Simulation summary

PBEsol (partly with r²SCAN force constants) + T-matrix and Boltzmann transport predicts that arsenic replacing carbon (As_{C}) in 4H-SiC (polytype 4H, site C_h, q = +1, N_def = 1E20 cm^-3, carrier scattering excluded) (remark: the same calculation in r2SCAN missed its lab check on dopants that give free carriers; the defect's scattering is probably a little low) has an average phonon-defect scattering rate at 2 THz of 0.62 ns⁻¹, an average phonon-defect scattering rate at 3 THz of 5.0 ns⁻¹, an average phonon-defect scattering rate at 4 THz of 44 ns⁻¹, an average phonon-defect scattering rate at 6 THz of 170 ns⁻¹, an average phonon-defect scattering rate at 8 THz of 95 ns⁻¹ and an average phonon-defect scattering rate at 12 THz of 84 ns⁻¹.